formula, symmetry, case, method, result
tetragonal Ni3Ga3Al, No. 142, -, DFT-r2SCAN, density 7.53 g/cc; energy above the convex hull of competing phases 28 meV/atom; E_coh 4.19 eV/atom; DOS at EF 0.32 per eV per atom
α-NaAlO2, R-3m, -, DFT-HSE06, theoretical bandgap energy 6.84 eV
orthorhombic Zr3GeN, No. 63, He interstitial defect, DFT-r2SCAN, single-atom helium binding energy in the host -2.84 eV; V(host + one He atom) − V(host) 5.1 Å^3; difference in total cell magnetic moment (with minus without one interstitial He atom) 0.00 μB
CsSnSe2S, P-1, -, r2SCAN+rVV10, average volume per atom 31.9 Å³/atom